DFT results

Q: What does rev-vdW-DF2 give for the surface reaction MoCl4* + SiI3* ⟶ MoCl3* + SiClI3* on the Si-terminated Mo5Si3(110) slab (remark: this method missed its lab check; a bond is so stretched that an adsorbate may be little more than its pieces; close to its periodic image, so may depend on the cell's size; the barrier may be far too high, as the path may not begin at the reactant's lowest pose; the path may not begin at the reactant's pose; only an estimate, as no saddle converged; further bonds break past the saddle)?
A: The reaction barrier referenced to the separately adsorbed reactants is 2.34 eV.